Q: What does MS0 give for a (110) film of CdO (about 11 Å thick, with Hg for the outermost Cd)?
A: The electronic DOS in a window of about ±0.2 eV centered on the Fermi energy is 0.138 states/eV per atom.

Q: What does HSE06 give for a (101) film of BaPt4Al4 (about 8 Å thick (on the ordered crystal's own axes), with Zn for the outermost Al) (remark: doubtful)?
A: The electronic DOS in a window of about ±0.2 eV centered on the Fermi energy is 0.419 states/eV per atom.

Task: estimate the HSE06 result for a (110)-oriented Mo9W surface in P4/mmm (slab thickness = 8.9 Å) (remark: doubtful).
Answer: electronic DOS in a window of about ±0.2 eV centered on the Fermi energy 0.661 states/eV per atom

Task: estimate the rVV10 result for a (11-20)-oriented Mg2B surface in P-3m1 (slab thickness = 7.8 Å) (remark: doubtful).
Answer: electronic DOS in a window of about ±0.2 eV centered on the Fermi energy 0.364 states/eV per atom

Task: estimate the HSE06 result for a (110)-oriented Al2AgTi surface in P4mm (slab thickness = 4.2 Å).
Answer: electronic DOS in a window of about ±0.2 eV centered on the Fermi energy 0.550 states/eV per atom

Q: What does LDA give for a (001)-oriented NbTi2CN2 surface in I4/mmm (slab thickness = 12.8 Å)?
A: The electronic DOS in a window of about ±0.2 eV centered on the Fermi energy is 0.336 states/eV per atom.

Task: estimate the r2SCAN result for a (001)-oriented Al2Cr surface in I41/amd (slab thickness = 5.8 Å).
Answer: electronic DOS in a window of about ±0.2 eV centered on the Fermi energy 0.489 states/eV per atom, spin polarisation in the vicinity of the Fermi level -17.65 % and maximum local spin moment 3.500 Bohr magnetons

Task: estimate the r2SCAN result for a (11-20)-oriented AuMg2Ba surface in R3m (slab thickness = 7.2 Å).
Answer: electronic DOS in a window of about ±0.2 eV centered on the Fermi energy 0.594 states/eV per atom

Task: estimate the LDA result for a (100)-oriented InPt2Sc2 surface in P4/mbm (slab thickness = 11.3 Å) (remark: doubtful).
Answer: electronic DOS in a window of about ±0.2 eV centered on the Fermi energy 0.531 states/eV per atom

Q: What does PBEsol give for a (010)-oriented Ta5ZrC6 surface in Cmmm (slab thickness = 6.7 Å)?
A: The electronic DOS in a window of about ±0.2 eV centered on the Fermi energy is 0.353 states/eV per atom.

Q: What does r2SCAN give for a (001)-oriented AlIn2Sr2 surface in C2/m (slab thickness = 10.5 Å)?
A: The electronic DOS in a window of about ±0.2 eV centered on the Fermi energy is 0.497 states/eV per atom.

Task: estimate the r2SCAN result for a (001)-oriented WTa2C3 surface in I4/mmm (slab thickness = 6.6 Å).
Answer: electronic DOS in a window of about ±0.2 eV centered on the Fermi energy 0.406 states/eV per atom

Task: estimate the vdW-DF2 result for Mo3Ti in P21/m.
Answer: electronic DOS in a window of about ±0.2 eV centered on the Fermi energy 0.642 states/eV per atom

Q: What does HSE06 give for a (100)-oriented Sn3In8 surface in C2/m (slab thickness = 15.3 Å) (remark: doubtful: the cells may differ in a second way, such as a distortion that only some of them made, so their differences needn't come from the stated change)?
A: The electronic DOS in a window of about ±0.2 eV centered on the Fermi energy is 0.341 states/eV per atom.

Q: What does PBEsol give for a (010)-oriented film of GaCuAu4 (~11 Å thick ({001} of the parent tetragonal lattice), outermost Au replaced by Ag) (remark: doubtful)?
A: The electronic DOS in a window of about ±0.2 eV centered on the Fermi energy is 0.355 states/eV per atom.

Q: What does vdW-DF-cx give for a (10-10)-oriented Ni3V surface in P63/mmc (slab thickness = 8.5 Å)?
A: The electronic DOS in a window of about ±0.2 eV centered on the Fermi energy is 0.738 states/eV per atom.

Task: estimate the PBEsol result for a (001)-oriented holmium dodecaboride surface in Fm-3m (slab thickness = 7.4 Å) (remark: doubtful).
Answer: electronic DOS in a window of about ±0.2 eV centered on the Fermi energy 0.530 states/eV per atom and spin polarisation in the vicinity of the Fermi level -49.34 %

Task: estimate the r2SCAN+SOC result for the (101) surface of Mg4Y5Zn in P4/mmm (10.8 Å film).
Answer: electronic DOS in a window of about ±0.2 eV centered on the Fermi energy 1.093 states/eV per atom

Task: estimate the HSE12s result for a (100)-oriented Zn2Pt2Ba surface in I4/mmm (slab thickness = 6.5 Å) (remark: doubtful).
Answer: electronic DOS in a window of about ±0.2 eV centered on the Fermi energy 0.264 states/eV per atom

Task: estimate the r2SCAN+D3(BJ) result for a (100)-oriented SnCuPt4 surface in C2/m (slab thickness = 8.8 Å).
Answer: electronic DOS in a window of about ±0.2 eV centered on the Fermi energy 0.646 states/eV per atom

Task: estimate the r2SCAN+rVV10 result for PdRh8 in I4/mmm.
Answer: electronic DOS in a window of about ±0.2 eV centered on the Fermi energy 1.413 states/eV per atom

Task: estimate the GAM result for a (110)-oriented Al2CuAg3 surface in P4mm (slab thickness = 8.6 Å).
Answer: electronic DOS in a window of about ±0.2 eV centered on the Fermi energy 0.319 states/eV per atom

Task: estimate the rev-vdW-DF2 result for Rh2Ta in Cmmm.
Answer: electronic DOS in a window of about ±0.2 eV centered on the Fermi energy 0.506 states/eV per atom

Q: What does r2SCAN+rVV10 give for a (10-10)-oriented NiPd2Te6 surface in P-31m (slab thickness = 11.9 Å) (remark: doubtful)?
A: The electronic DOS in a window of about ±0.2 eV centered on the Fermi energy is 0.486 states/eV per atom.

Task: estimate the HSE12 result for a (110)-oriented D03 WTa3 surface (slab thickness = 4.6 Å).
Answer: electronic DOS in a window of about ±0.2 eV centered on the Fermi energy 0.904 states/eV per atom

Q: What does optB88-vdW give for a (100)-oriented WSi2C3 surface in Imm2 (slab thickness = 9.1 Å)?
A: The electronic DOS in a window of about ±0.2 eV centered on the Fermi energy is 0.292 states/eV per atom.

Q: What does r2SCAN give for a (100)-oriented ZnNiPtHf surface in I-4m2 (slab thickness = 7.9 Å)?
A: The electronic DOS in a window of about ±0.2 eV centered on the Fermi energy is 0.662 states/eV per atom.

Q: What does PBEsol give for a (100)-oriented GaBa surface in I4/mmm (slab thickness = 3.7 Å)?
A: The electronic DOS in a window of about ±0.2 eV centered on the Fermi energy is 1.471 states/eV per atom.

Task: estimate the vdW-DF-cx result for a (010)-oriented In2Pd surface in Fddd (slab thickness = 12.3 Å).
Answer: electronic DOS in a window of about ±0.2 eV centered on the Fermi energy 0.444 states/eV per atom

Task: estimate the TASK result for the (110) surface of ScAg8 in I4/mmm (12.2 Å film).
Answer: electronic DOS in a window of about ±0.2 eV centered on the Fermi energy 0.395 states/eV per atom

Q: What does SOGGA give for the (010) surface of Y6AuSe5 in C2/m (12.1 Å film)?
A: The electronic DOS in a window of about ±0.2 eV centered on the Fermi energy is 0.494 states/eV per atom.

Q: What does r2SCAN+D3(BJ)-ATM give for a (11-20)-oriented CuAg3 surface in R-3m (slab thickness = 7.0 Å)?
A: The electronic DOS in a window of about ±0.2 eV centered on the Fermi energy is 0.255 states/eV per atom.